Rh in bcc Mo at the Σ = 3 symmetric tilt boundary, GB plane (112), rotation axis [1-10] (one solute atom per 0.73 nm²) was studied in r2SCAN meta-GGA (remark: only its sign was checked against measurements), where its Δ(2γ_int) per solute atom in the Rice-Wang model, solute at its most stable site on either fracture surface (negative = embrittling) equals -0.54 eV and its areal change in separation energy caused by the solute, for the most favorable site on either fracture surface equals -0.12 J/m2.